HSE06 run on Ni2Pd (I4/mmm) finished: theoretical VBM–CBM gap = 0.0 eV
HSE06 run on orthorhombic LiP (P2_12_12_1, orthorhombic) finished: theoretical VBM–CBM gap = 1.7 eV
HSE06 run on V3OF7 (C2221) finished: theoretical VBM–CBM gap = 2.7 eV
HSE06 run on BiInSeS2 (P21/m) finished: theoretical VBM–CBM gap = 1.9 eV